Computed values

formula & case & functional & remark & result \\
\hline
amorphous In-Ga oxide (In:Ga = 2:1) & O atom (bonded to 2 In and 1 Ga; 1.87 Å from the defect) at interstitial H (charge -1; as a hydroxyl; nearest metals In at 2.5 Å, Ga at 2.6 Å, In at 2.6 Å, In at 2.7 Å and In at 3.3 Å) & HSE06 on r²SCAN geometries & such values missed their lab check; a learned potential made the glass; metals trap two of the electrons, and in HSE06 such forms are almost never as stable as charge +1 & quadrupole coupling C_Q of ¹⁷O 5.41 MHz \\
amorphous InGaO_x (In/Ga = 3/1) & O atom (bonded to 3 In; 3.61 Å from the defect) at an O vacancy with one H 2.6 Å away (charge -1; as H on metal; the missing O was bonded to 3 In; the metals nearest to the vacant site are In at 1.6 Å, In at 2.2 Å, In at 2.5 Å, In at 2.8 Å and Ga at 3.0 Å) & r²SCAN & such values missed their lab check; a learned potential made the glass; it may ionize in a larger cell; metals trap two of the electrons, and in HSE06 such forms are almost never as stable as charge +1 & quadrupole coupling C_Q of ¹⁷O 4.43 MHz; field-gradient asymmetry η 0.47 \\
amorphous In-Ga-Zn-O (In:Ga:Zn = 4:1:1) & O atom (bonded to 2 In and 1 Ga; 3.18 Å from the defect) at an O vacancy (charge 0; the missing O was bonded to 4 In; nearest metals In at 2.0 Å, In at 2.1 Å, In at 2.5 Å, In at 2.7 Å and Ga at 3.4 Å) & HSE06 on r²SCAN geometries & such values missed their lab check; a learned potential made the glass & quadrupole coupling C_Q of ¹⁷O 5.71 MHz \\
amorphous In-Ga-Zn-O (In:Ga:Zn = 3:1:1) & O atom (bonded to 2 In, 1 Ga and 1 Zn; 3.99 Å from the defect) at interstitial H (charge -1; as a hydroxyl; nearest metals In at 2.7 Å, In at 2.7 Å, In at 2.7 Å, In at 2.8 Å and Ga at 3.1 Å) & LAK on r²SCAN geometries & such values missed their lab check; a learned potential made the glass; metals trap two of the electrons, and in HSE06 such forms are almost never as stable as charge +1; includes a lasting rearrangement of the glass & quadrupole coupling C_Q of ¹⁷O 1.45 MHz \\